First-principles data

[PBEsol] rhombohedral Sr-Hf-Ni-Bi compound SrHfNi2Bi2 (space group R3m), aluminum at the nickel position (4-fold site), 25% Al substitution: mean density of states in a window of roughly ±0.4 eV centred on EF = 0.384 states/eV per atom
[r2SCAN+rVV10] LiNbO3-type MgSiO3, (11-20) facet, d_slab = 4.8 Å: ionization potential (IP) = 6.57 eV
[PBE] trigonal TiSiC2 (space group P3m1), neutral carbon-site vacancy (next to 1 Si and 3 Ti), vs. pure elements, 36 atoms/cell (remark: doubtful: it includes the strain energy of another functional's geometry): formation energy E_f = 0.97 eV
[PBE] Mg2HgZn2Te5 (space group R3m), (11-20) surface, 6.8 Å film: mean nearest-neighbour distance = 2.702 Å, film thickness (nucleus to nucleus) = 5.194 Å, smallest interatomic separation = 2.608 Å
[GFN1-xTB (tight binding)] orthorhombic ordered Sn0.75Si0.25 (space group Fmm2): bulk modulus B0 = 57 GPa
[rev-vdW-DF2] tetragonal WSi2, (0 0 1) facet, d_slab = 3.9 Å: work function = 4.63 eV; vs experimental value: WSi2 (I4/mmm): work function 4.7 eV (300 K)
[PBE] tantalum sulfide (TaS2), bromine at the sulfur position in a sheet, biaxial ε∥ = +1%, doping level 1 in 24 (remark: doubtful): work function = 5.76 eV
[MACE-MPA-0+D3(BJ) (machine-learned potential)] 3C-SiC, boron at the carbon position, 1 in every 16 substituted: substitution energy = 1.77 eV
[PBE] rhombohedral ordered Ge2.5Si0.5N4 (space group R-3m), neutral nitrogen-site vacancy (next to 3 Ge and 1 Si), vs. pure elements, 28 atoms/cell (remark: doubtful: it includes the strain energy of another functional's geometry): formation energy E_f = 2.11 eV
[PBEsol] SrGaAl, (11-20) film, about 11 Å thick, with In for the outermost Al: work function = 3.84 eV
[PBE] 1T-PtSe2 (space group P-3m1), freestanding sheet, 2 monolayers: ionization potential (IP) = 4.72 eV
[HSE03] Sc2SeTe2, neutral selenium-site vacancy in a sheet, cell size N_atoms = 35 (remark: doubtful): electron affinity (EA) = 4.33 eV
[PBE+D3(BJ)] Sb2Te3 (space group R-3m), neutral Li interstitial, 35-atom cell, Sb-rich (remark: doubtful): formation energy E_f = -0.81 eV
[r²SCAN] orthorhombic lithium tantalum niobium oxide (Li2TaNbO6) (space group Amm2), neutral lithium-site vacancy, vs. pure elements, 30 atoms/cell (remark: doubtful: it includes the strain energy of another functional's geometry): formation energy E_f = 5.42 eV
[PBE+D3(BJ)] trigonal ordered Ga0.5Al0.5N (space group P3m1), neutral aluminum antisite on the gallium site, biaxially strained by +0.5% in the (0001) plane, supercell of 36 atoms, pure-element chemical potentials (remark: doubtful: it includes the strain energy of another functional's geometry): formation energy E_f = -1.86 eV
[PBEsol] rhombohedral ordered Sc0.5Ga0.5N (space group R-3m): a-axis length = 3.105 Å, cell parameter along the c axis = 14.75 Å, theoretical density = 5.771 g/cc, mean nearest-neighbour distance = 2.161 Å, smallest interatomic separation = 2.149 Å